| Formula | Symmetry | System | Functional | Remark | Result |
|---|---|---|---|---|---|
| monoclinic HfO₂ | P2₁/c, No. 14 | Ir_{Hf} defect, charge -2, spin 1/2, about C1 symmetry, nucleus: Hf with 7 O at 2.04 to 2.21 Å, 3.56 Å from the atom with the most spin | DFT-HSE06 | this charge is never the stable one | Voronoi atomic spin population ρ 0.001 electrons |
| amorphous WO3 | - | one H2 molecule | rev-vdW-DF2 on r2SCAN+rVV10 geometries | not checked against measurements; a learned potential made the glass; its cells are open ones, with large voids; in some cells a lower path may be missing, or the top is approximate, as no saddle converged | median percolation barrier for permeation through 3 glass cells, each measured from the free gas -0.06 eV |
| (001)-oriented anatase TiO₂ after surface hydroxylation (4.7 × 10¹⁴ terminal OH groups/cm²) | - | C atom (bonded to 3 H and C) of intact adsorbed Si(nPr)Cl3, coverage 0.78 × 10¹⁴ cm⁻² | PBEsol ΔSCF on r2SCAN+rVV10 geometries | not checked against measurements; the real surface's full reconstruction is left out | core-level C 1s binding-energy shift (relative to C bonded to 3 H and C in gaseous Si(nPr)Cl3) -1.05 eV |
| bare ruthenium (0001) substrate | - | band of the C-C stretch of CH bonded to two C and two Ru (mixed with the Ru-C stretch of C bonded to two C and four Ru; bend of CH bonded to two C and two Ru; the lower in wavenumber of 2 such; one mode per cell) at the reacting site after the step RuCp2 → C10H9Ru* + H* (RuCp2 dissociates at a C-H bond of a ring), 1.0 nm² supercell | DFT-PBEsol | the product may have lower forms | average bond length for the stretching mode 1.508 Å |